Computed values

r²SCAN gives BaIrCuGa (No. 160) a bulk modulus of 72 GPa.
r²SCAN predicts that Rh4Zn3Ga (I4/mmm) has a unscreened plasma energy of free electrons of 6.70 eV, a lowest plasmon of 15.92 eV, a sunlight absorbed by an opaque piece of 39 %, a daylight through a 10 nm film of 29 %, a width of hyperbolic range of 0.00 eV and a mean interband ε2 from 800 to 2500 nm of 13.
r2SCAN+rVV10 predicts that SrAg$_{2}$SeS (No. 108) has a calculated least direct gap of 1.26 eV.
r2SCAN+rVV10 predicts that RuTe$_{8}$Cl$_{2}$ (No. 15) has a mean Bader basin volume (Ru) of 17.8 Å³, a mean Bader basin volume (Te) of 31.1 Å³ and a mean Bader basin volume (Cl) of 29.1 Å³.
r²SCAN predicts that Ba4SrCa2 (R-3m) has a bulk modulus of 11 GPa.
r2SCAN+rVV10 predicts that C15H13NO (Cc) has an energy of formation of -0.11 eV per atom.
r2SCAN+rVV10 predicts that RbLa$_{2}$CuS$_{4}$ (No. 63) has a quadrupole coupling size (La) of 8.46 MHz, a highest NQR line (La) of 1.81 MHz, a field gradient Vzz (Cu) of -1.58 ×10²¹ V/m², a field gradient's asymmetry (Cu) of 0.31, a quadrupole coupling size (Cu) of 8.41 MHz and a highest NQR line (Cu) of 4.27 MHz.
r²SCAN predicts that La2RhIrGa (P4/nmm) has a field gradient Vzz (Rh) of 5.80 ×10²¹ V/m², a field gradient's asymmetry (Rh) of 0.00 and a field gradient Vzz (Ga) of -0.02 ×10²¹ V/m².
r2SCAN+U shifted to the HSE06 gap gives SrFeTi(PO4)3 (R3c) a refractive index at 589 nm (across c) of 1.80 and a refractive index at 589 nm (along c) of 1.83.
r2SCAN+rVV10 shifted to the HSE06 gap gives C$_{4}$H$_{8}$CuO$_{6}$ (No. 2) a refractive index at long wavelengths of 1.57, an electronic permittivity of 2.47, a refractive index at 589 nm of 1.59, a birefringence at long wavelengths of 0.059, a birefringence at 589 nm of 0.057 and a Abbe number of 43.
r²SCAN gives CaNiSb (No. 109) an interband ε2 (3 eV) of 4.0 and an interband ε2 (5 eV) of 6.9.
r2SCAN+rVV10 gives LuGaSe$_{2}$ (No. 166) an energy above hull of 134 meV/atom, a cohesive energy of 4.60 eV/atom and a density of 6.69 g/cm³.